Computed values

Ca1 Cd1 O2 in R-3m, #166 by WC (remark: doubtful: it includes the strain energy of another functional's geometry) => formation energy -2.1 eV/atom
Al1 La2 Rh3 in R-3m, #166 by r²SCAN => formation energy -0.9 eV/atom
Ba1 Pd2 Si1 in R-3m, #166 by r2SCAN+rVV10 => formation energy -0.7 eV/atom
Ba1 Cu2 Rh1 in R-3m, #166 by HSE => formation energy -0.1 eV/atom
Al2 Ca1 Mg2 Se6 in P1, #1 by r2SCAN+D3(BJ) (remark: doubtful: it includes the strain energy of another functional's geometry) => formation energy -1.3 eV/atom
N1 O3 Y3 in R-3m, #166 by LDA (remark: doubtful: it includes the strain energy of another functional's geometry) => formation energy -3.4 eV/atom
Ga1 O2 S1 Sb1 in P4mm, #99 by GGA-PBEsol => formation energy -1.2 eV/atom
Au3Zn in P4/mmm by HSE => formation energy -0.1 eV/atom